DFT-PBEsol predicts that H (interstitial) at the CSL interface between MoSi2(110) (tetragonal) and TaN(0001) (WC prototype, N-terminated) (one solute atom per 0.71 nm², with TaN strained 2.8% and 2.5% to fit a 4:9 surface-cell match at 0.1° rotation) (remark: not checked against measurements; an idealized interface, with no sites tried inside the TaN) has a most negative segregation energy from an interstitial site in bulk MoSi2 (negative if segregation is favoured) of -1.72 eV.
rev-vdW-DF2 predicts that interstitial N at the coincidence interface of tetragonal MoSi2(110) with two sheets of graphene (solute density one per 0.71 nm², 4:13 coincidence cell, 13.9° rotation, graphene strained by 2.1% and 1.8%) (remark: not checked against measurements; an idealized interface, with no sites tried inside the graphene) has a most negative segregation energy from an interstitial site in bulk MoSi2 (negative if segregation is favoured) of -3.85 eV.